We ran PBE0 on monoclinic CrS and found that its computed minimum direct energy gap is 2.85 eV.